Computed values

Pb2F3 (#6); r2SCAN+rVV10; density 9.02 g/cm³; ΔE vs. competing phases 22 meV per atom; cohesive energy (E_coh) 4.08 eV/atom; N(EF) 0.06 per eV per atom
Ni3Fe6TeO15 (#161); r2SCAN+U; density 5.68 g/cm³; ΔE vs. competing phases 19 meV per atom
NiCuCd2Zn2 (#99); r2SCAN+rVV10; density 9.00 g/cm³; ΔE vs. competing phases 63 meV per atom; cohesive energy (E_coh) 2.58 eV/atom; N(EF) 0.32 per eV per atom
Sc2Ti3Co3Pd12 (#166); DFT (r2SCAN); density 9.58 g/cm³; cohesive energy (E_coh) 4.89 eV/atom; N(EF) 0.28 per eV per atom